Crystal  Space group  Functional  Result
C₁₂H₂₀  P1̄  r²SCAN+rVV10  effective hole mass along a direction 6° from the a axis 2.6 m_0; hole eff. mass (4° from ab-plane normal) 5.2 m_0; hole effective mass mh* at 18° from the b* axis 29 m_0
DyKRb₂F₆  P2₁/c  DFT-r2SCAN  b-axis hole effective mass 30 m_0